r2SCAN molecular dynamics gives the recoil ejection of InBr from the surface of non-crystalline InGaZnO₄ with OH, rearranged, then with 6.9 bromine per nm² replacing OH (outward normal kick, whole InBr moiety, anchored by 3 In-O and 2 In-Br bonds, In 1.83 Å below the highest atom, 1.16 nm² cell, 0 K) (remark: not checked against measurements; a learned potential made the glass) an estimated outward kinetic energy of the ejected InBr₂ after a recoil of 8.896 eV of 0.31 eV and an estimated outward kinetic energy of the ejected InBr₂ after a recoil of 9.529 eV of 1.21 eV.